Computed values

## Ti2NiB2 (Cmmm)
r²SCAN results
energy of formation: -0.81 eV per atom

## SmYbSe3 (Cmcm)
r²SCAN+rVV10 results
energy of formation: -2.06 eV per atom

## LiY4Ru3 (P4/mmm)
r²SCAN results
energy of formation: -0.29 eV per atom

## Sr2YRh4Sb3 (P-4m2)
r²SCAN results
energy of formation: -0.86 eV per atom

## C7H6N2S (P21/m)
r²SCAN+rVV10 results
energy of formation: -0.05 eV per atom

## CaNiSc4O8 (R3m)
r²SCAN+U results
energy of formation: -3.39 eV per atom

## C4H10NO5P (P-1)
r²SCAN+rVV10 results
energy of formation: -0.70 eV per atom

## GeSbS (C2/m)
r²SCAN+rVV10 results
energy of formation: -0.13 eV per atom

## Cs4NaPu3O12 (Im-3m)
r²SCAN results
energy of formation: -2.44 eV per atom

## MgZrIrPt (I-4m2)
r²SCAN results
energy of formation: -0.92 eV per atom

## Ca2H2(CN2) (P-3m1)
r²SCAN results
energy of formation: -0.85 eV per atom

## BaAcAsTe (R3m)
r²SCAN+rVV10 results
energy of formation: -1.87 eV per atom

## Sc2Te3 (R-3)
r²SCAN+rVV10 results
energy of formation: -1.44 eV per atom

## Ag2Zn3 (C2/m)
r²SCAN results
energy of formation: -0.02 eV per atom

## Ag2CoSn3Se8 (R-3m)
r²SCAN results
energy of formation: -0.35 eV per atom

## Ti2V3Mo4 (P-3m1)
r²SCAN results
energy of formation: -0.08 eV per atom